First-principles data

We ran optB88-vdW on rev-vdW-DF2 geometries on an ordered monolayer of the carboxylic acid C19H38O2 (R-COOH → RCOO* + H*, R = octadecyl, H* on a surface anion) on bare (001)-oriented monoclinic HfO2 surface (areal density 2.53 nm⁻², 2-molecule supercell) (remark: this kind of calculation missed its lab check; such changes were mostly too negative; includes a rearrangement of the surface) and found that its work function shift relative to the uncoated surface, from the vacuum potential step in the absence of band bending is -1.57 eV.
When an ordered monolayer of the carboxylic acid C5H10O2 (R-COOH → RCOO* + ½ H2, R = butyl) on bare (110)-oriented tantalum surface (areal density 5.21 nm⁻², 2-molecule supercell) is calculated with optB88-vdW on rev-vdW-DF2 geometries (remark: this kind of calculation missed its lab check; such changes were mostly too negative; noisy by about 0.05 eV; a carboxylate has bent over, and binds through its carbon too), the ΔΦ is -2.16 eV.
We ran r2SCAN+rVV10 on rev-vdW-DF2 geometries on an ordered monolayer of the amine C8H19N (R-NH2 → RNH2*, R = octyl) on bare (100)-oriented copper surface (areal density 4.51 nm⁻², 2-molecule supercell) (remark: this kind of calculation missed its lab check; such changes were mostly too negative; not every molecule is bonded to the surface) and found that its ΔΦ is -1.71 eV.
We ran rev-vdW-DF2 on an ordered monolayer of the sulfonic acid C8H18O3S (R-SO3H → RSO3* + ½ H2, R = octyl) on bare (0001)-oriented cobalt surface (areal density 3.17 nm⁻², 1-molecule supercell) (remark: this kind of calculation missed its lab check; such changes were mostly too negative) and found that its ΔΦ is -0.01 eV.
When an ordered monolayer of the phosphonic acid C11H25O3P (R-PO(OH)2 → RPO3H* + H*, R = undecyl, H* on a surface anion) on bare α-Al2O3(0001) (2.56 molecules per nm², 1 per cell) is calculated with rev-vdW-DF2 (remark: this kind of calculation missed its lab check; such changes were mostly too negative; protons moved, so the layer isn't quite the equation's product; includes a rearrangement of the surface), the work function shift relative to the uncoated surface, from the vacuum potential step in the absence of band bending is -0.36 eV.
When an ordered monolayer of the phosphonic acid C11H25O3P (R-PO(OH)2 → RPO3H* + ½ H2, R = undecyl) on bare Ru(0001) (4.54 molecules per nm², 2 per cell) is calculated with rev-vdW-DF2 (remark: this kind of calculation missed its lab check; such changes were mostly too negative), the ΔΦ is -2.62 eV.
When an ordered monolayer of the carboxylic acid C9H18O2 (R-COOH → RCOO* + ½ H2, R = octyl) on bare (111)-oriented silver surface (areal density 5.56 nm⁻², 2-molecule supercell) is calculated with optB88-vdW on rev-vdW-DF2 geometries (remark: this kind of calculation missed its lab check; such changes were mostly too negative; noisy by about 0.05 eV), the ΔΦ is -0.27 eV.
When an ordered monolayer of the phosphonic acid C4H11O3P (R-PO(OH)2 → RPO3H* + ½ H2, R = butyl) on clean TiN(100) surface (areal density 4.48 nm⁻², 2-molecule supercell) is calculated with r2SCAN+rVV10 on rev-vdW-DF2 geometries (remark: this kind of calculation missed its lab check; such changes were mostly too negative), the ΔΦ is 0.53 eV.
When an ordered monolayer of the thiol C7H8S (R-SH → RS* + ½ H2, R = benzyl) on bare (111)-oriented gold surface (areal density 3.92 nm⁻², 2-molecule supercell) is calculated with r2SCAN+rVV10 on rev-vdW-DF2 geometries (remark: this kind of calculation missed its lab check; without the metal adatoms that real thiolates bind; such changes were mostly too negative; without the herringbone reconstruction), the ΔΦ is -1.17 eV.
We ran BEEF-vdW on rev-vdW-DF2 geometries on an ordered monolayer of the thiol C12H10S (R-SH → RS* + ½ H2, R = biphenyl-4-yl) on bare (110)-oriented tungsten surface (areal density 4.04 nm⁻², 2-molecule supercell) (remark: this kind of calculation missed its lab check; such changes were mostly too negative) and found that its ΔΦ is -1.55 eV.
We ran BEEF-vdW on rev-vdW-DF2 geometries on an ordered monolayer of the silanetriol C18H40O3Si (O-H* + R-Si(OH)3 → O-Si(OH)2R* + H2O, R = octadecyl) on β-Si3N4(0001) surface bearing 6.0 OH and 6.0 NH per square nanometer (areal density 2 nm⁻², 1-molecule supercell) (remark: this kind of calculation missed its lab check; such changes were mostly too negative; the silanes aren't cross-linked) and found that its work function shift relative to the uncoated surface, from the vacuum potential step in the absence of band bending is -1.39 eV.
When an ordered monolayer of the phosphonic acid C2H7O3P (R-PO(OH)2 → RPO3H* + H*, R = ethyl, H* on a surface anion) on clean Cu2O(111) surface (areal density 4.84 nm⁻², 3-molecule supercell) is calculated with rev-vdW-DF2 (remark: this kind of calculation missed its lab check; such changes were mostly too negative; a non-stoichiometric surface may be more stable; not every molecule is bonded to the surface; protons moved, so the layer isn't quite the equation's product; includes a rearrangement of the surface), the work function shift relative to the uncoated surface, from the vacuum potential step in the absence of band bending is -1.14 eV.
When an ordered monolayer of the alkene C6H12 (Ge-H* + R-CH=CH2 → Ge-CH2CH2R*, R = butyl) on Ge(100)-(2×1), with one H on each dimer atom (3.13 molecules per nm², 1 per cell) is calculated with optB88-vdW on rev-vdW-DF2 geometries (remark: this kind of calculation missed its lab check; such changes were mostly too negative), the work function shift relative to the uncoated surface, from the vacuum potential step in the absence of band bending is -0.66 eV.
We ran r2SCAN+rVV10 on rev-vdW-DF2 geometries on an ordered monolayer of the thiol C4H10S (R-SH → RS* + ½ H2, R = butyl) on bare (111)-oriented rhodium surface (areal density 4.02 nm⁻², 1-molecule supercell) (remark: this kind of calculation missed its lab check; such changes were mostly too negative) and found that its ΔΦ is -1.57 eV.
We ran rev-vdW-DF2 on an ordered monolayer of the aminosilane C14H16F17NSi (O-H* + R-SiMe2(NMe2) → O-SiMe2R* + HNMe2, R = 1H,1H,2H,2H-perfluorodecyl) on (0001)-oriented alpha-quartz SiO2 substrate with 9.7 geminal surface hydroxyls per nm² (areal density 1.95 nm⁻², 2-molecule supercell) (remark: this kind of calculation missed its lab check; such changes were mostly too negative) and found that its work function shift relative to the uncoated surface, from the vacuum potential step in the absence of band bending is -0.22 eV.
When an ordered monolayer of the amine C4H11N (R-NH2 → RNH2*, R = butyl) on bare (110)-oriented molybdenum surface (areal density 4.77 nm⁻², 1-molecule supercell) is calculated with rev-vdW-DF2 (remark: this kind of calculation missed its lab check; such changes were mostly too negative), the ΔΦ is -2.64 eV.
We ran rev-vdW-DF2 on an ordered monolayer of the thiol C8H18S (R-SH → RS* + H*, R = octyl, H* on a surface anion) on bare (001)-oriented monoclinic WO3 surface (areal density 3.69 nm⁻², 2-molecule supercell) (remark: this kind of calculation missed its lab check; such changes were mostly too negative; protons moved, so the layer isn't quite the equation's product) and found that its work function shift relative to the uncoated surface, from the vacuum potential step in the absence of band bending is -1.85 eV.
When an ordered monolayer of the amine C18H39N (R-NH2 → RNH2*, R = octadecyl) on bare anatase TiO2(101) slab (areal density 5.17 nm⁻², 2-molecule supercell) is calculated with rev-vdW-DF2 (remark: this kind of calculation missed its lab check; such changes were mostly too negative), the work function shift relative to the uncoated surface, from the vacuum potential step in the absence of band bending is -2.89 eV.
We ran BEEF-vdW on rev-vdW-DF2 geometries on an ordered monolayer of the thiol C8H18S (R-SH → RS* + H*, R = octyl, H* on a surface anion) on bare wurtzite ZnO(10-10) (areal density 3.98 nm⁻², 2-molecule supercell) (remark: this kind of calculation missed its lab check; such changes were mostly too negative) and found that its work function shift relative to the uncoated surface, from the vacuum potential step in the absence of band bending is -0.65 eV.